CaNi3AlB [P6/mmm] was studied in r²SCAN, where its ρλ along the worst axis equals 19.2 ×10⁻¹⁶ Ω m².
Within r²SCAN, ErPdZn [P-62m] is found to have a ρλ along the worst axis of 20.6 ×10⁻¹⁶ Ω m².
Pd2Cu5Ag2 [C2/m] was studied in r²SCAN, where its ρλ along the worst axis equals 12.9 ×10⁻¹⁶ Ω m².
Within r²SCAN, Hf6CoCu [I4/mmm] is found to have a ρλ along the worst axis of 42.2 ×10⁻¹⁶ Ω m².